Simulation summary

* TaV2N3 [P63mc]: MS1 (remark: doubtful: it includes the strain energy of another functional's geometry) formation energy per atom -0.74 eV/atom
* AlZn$_2$Y$_4$Cd [R$\bar{3}$m]: HISS electronic density of states near the Fermi level (within about 0.2 eV) 0.523 states/eV per atom